First-principles data

| Compound | Symmetry | Case | Method | Remark | Result |
|---|---|---|---|---|---|
| free-standing ZrO₂ slab (parent phase: monoclinic P21/c, orientation: (1̄11), cation layers: 6) | - | adsorbate-free, 2 La substituted for Zr and 1 O removed per 44 Å² cell, La one cation layer below the outermost | LDA on r2SCAN+rVV10 geometries | the same calculation in r2SCAN+rVV10 missed its lab check; includes a move of the O vacancy to the surface | segregation energy from the film's middle (negative if favorable) -0.481 eV per La |
| clean Ir(111) surface | - | band of the antisymmetric deformation of CH3 bonded to Ir (mixed with the antisymmetric deformation of CH3 bonded to Ga; 2 modes per cell) at the reacting site after the step GaMe3 → GaMe2* + Me*, 1.0 nm² surface cell | PBEsol | not checked against measurements; the product may have lower forms | infrared intensity (per cell, field normal to the surface) 0.4 km/mol |
| interstitial O near the interface of orthorhombic Hf0.5Zr0.5O2(100) on amorphous Al2O3 | - | 0.6 Å into the orthorhombic Hf0.5Zr0.5O2 from interface 1, bonded to 1 Hf + 1 O + 1 Zr at charge 0, bonded to 2 Al + 1 Hf + 1 Zr at charge -2 | HSE06 | one site in one model; the defect moves or rebonds away from this site | net spin moment (charge state -1) 1 μB; length of the O atom's shortest bond, to Al (charge state -1) 2.011 Å; intrinsic atomic orbital (IAO) charge of the O atom (charge state -1) -0.83 e; largest Hirshfeld spin of one atom, on O (charge state -1) 0.75 μB |
| amorphous InGaZnO_x (In/Ga/Zn molar ratio 1/3/6) | - | Ga atom (bonded to 4 O; 3.58 Å from the defect) at an O vacancy (charge +2; the missing O was bonded to 4 Zn; nearest metals Zn at 2.4 Å, Zn at 2.8 Å, Zn at 3.0 Å, Zn at 3.1 Å and Ga at 3.6 Å) | r2SCAN | not checked against measurements; a learned potential made the glass; includes a lasting rearrangement of the glass; without the cell's charged background, about 0.2 eV higher per unit of positive charge; with the core hole its sign may differ | initial-state Ga 1s binding-energy shift (relative to its element's mean in the defect-free film) 0.19 eV; initial-state Ga 1s binding-energy shift (relative to the same atom without the defect) -0.14 eV |
| monoclinic hafnium dioxide | P2₁/c, no. 14 | Lu replacing Hf paired with S replacing O, charge 0, spin 1/2, on the O site with 3 Hf at a mean 2.08 Å, about C1 symmetry, nucleus: O with 2 Hf at 2.02 to 2.08 Å and 1 Lu at 2.17 Å, 3.06 Å from the atom with the most spin | r2SCAN on HSE06 geometries | this charge is never the stable one | quadrupole coupling eQVzz/h of ¹⁷O -1.15 MHz; net spin on the atom (in its Voronoi cell) 0.022 electrons |
| the fifth transition state in the aqueous cleavage of the Si-Si bond of SiF3-SiH3 (a cluster model of silicon) by NH2O⁻ | - | 3 further explicit waters, etchant at 1 mol/L, associative path; at this point: Si-Si breaks | ωB97M-V/SMD//B3LYP-D4 | - | Si-Si Wiberg bond order (bond to the leaving group) 0.18; intrinsic atomic orbital charge on the central Si 1.92 e; intrinsic atomic orbital charge on the leaving Si -0.21 e |
| F diffusion into the Si/Ti-terminated Ti₅Si₃(0001) surface | - | most weakly bound F adatom at a coverage of 4.2 atoms/nm² (2 per cell), the rest remaining adsorbed, from its most stable surface site to its most stable subsurface site within 2.15 Å of the surface | RPBE on rescaled rev-vdW-DF2 geometries | not checked against measurements; the saddle leads to a state with another adatom moved | overall barrier (without zero-point energy) 1.66 eV |
| (111)-stacked superlattice of perovskite-structured CaTiO₃ and CaZrO₃ | - | periodic 1/1 stack of cation planes, vanishing stress tensor, sp. gr. P21/c | r2SCAN+rVV10 | not checked against measurements | mean bond length of Ca 2.450 Å; shortest bond of Ca 2.323 Å; effective coordination number of Ca 6.9; largest displacement of Ca from its ideal site 0.29 Å; mean bond length of Zr 2.086 Å; shortest bond of Zr 2.084 Å |
| gaseous Pt(CO)3(NMe3) | - | name: tricarbonyl(trimethylamine)platinum | ωB97X-D3(BJ) | - | Pt-C distance (center to ligand) 1.938 Å; Pt-N distance 2.494 Å; smallest C-Pt-C angle 116 degrees; largest C-Pt-C angle 117 degrees; smallest C-Pt-N angle 100 degrees; largest C-Pt-N angle 101 degrees |
| La_i in amorphous TiB₂ | - | seeded in the largest open-volume sites and relaxed, site-averaged | PBEsol on r2SCAN geometries | not checked against measurements; a learned potential made the glass; the glass settled further at some sites | solution energy (against bulk La) 0.39 eV |
| V_As near the HfO₂/GaAs(001) interface (Ga-terminated GaAs) | - | IF 1, upper cation-terminated (001) GaAs face against HfO₂, depth 1.8 Å in GaAs, NN: 4 Ga | HSE06 | one site in one model; this method missed its lab check; includes rebonding | vertical level above valence band of GaAs (charge 0 to -1) 1.28 eV; relaxation energy after the vertical transition (charge 0 to -1) 0.39 eV; vertical level above valence band of GaAs (charge -1 to 0) 0.52 eV; relaxation energy after the vertical transition (charge -1 to 0) 0.37 eV; mass-weighted displacement ΔQ between the charge states (0/-1) 5.9 amu^½ Å |
| amorphous InGaZnO_x (In/Ga/Zn molar ratio 2/3/1) | - | O atom (bonded to 2 In and 1 Ga; 3.38 Å from the defect) at an O vacancy (charge +2; the missing O was bonded to 3 In and 1 Ga; nearest metals In at 2.4 Å, In at 2.4 Å, In at 2.5 Å, Ga at 2.6 Å and Ga at 2.6 Å) | r2SCAN | not checked against measurements; a learned potential made the glass; includes a lasting rearrangement of the glass; without the cell's charged background, about 0.2 eV higher per unit of positive charge; with the core hole its sign may differ | initial-state O 1s binding-energy shift (relative to its element's mean in the defect-free film) -0.42 eV; initial-state O 1s binding-energy shift (relative to the same atom without the defect) -0.28 eV |
| Si(100)-(2×1), with one H on each dimer atom | - | etch step H2O2(g) → H2O (near the surface, with no covalent bond to it) + O (on the site's neighbour Si and the site's own Si), with the surface's Si-Si (the named bond) parted (the first reaction of H2O2 near the Si-Si back bond of (*Si)2(*SiH)Si(OH)), 1.18 nm² cell | HSE06-D3(BJ)//r2SCAN+rVV10 | r2SCAN+rVV10 missed its lab check on barriers; a lower path may exist; another bond may react more easily | activation barrier (from the adsorbed state) 1.21 eV; transition-state energy (relative to the separated reactants) 0.75 eV; reverse barrier 5.96 eV |
| Ru2Al3 | I4/mmm | Bi on Ru's site, rich limits set by the pure elements or spontaneous vacancies, ignoring other compounds | PBEsol on r2SCAN geometries | not checked against measurements | solution energy (Ru-rich, Bi from bulk Bi) 4.05 eV; solution energy (Al-rich, Bi from bulk Bi) 2.37 eV |
| low quartz (silicon(IV) oxide) | - | P replacing Si paired with Sn replacing Si, spin-polarized, total moment 1 μB at charge state 0 and 0 μB at charge state -1, not the lowest-energy structure but a metastable one at charge state 0 | HISS | one vibration describes it poorly; such barriers missed their lab check, and real ones can be far lower | classical capture barrier from the configuration-coordinate curves (electron capture at charge 0) 0.53 eV; Marcus capture barrier (electron capture at charge 0) 0.21 eV; Marcus capture barrier (hole capture at charge -1) 2.16 eV |
| amorphous In-Ga oxide (In:Ga = 1:5) | - | O atom (bonded to 3 Ga at 1.84 to 2.05 Å), defect-free, quenched sample 3 | r2SCAN | such values missed their lab check; a learned potential made the glass | quadrupole coupling C_Q of ¹⁷O 4.71 MHz; field-gradient asymmetry η 0.42 |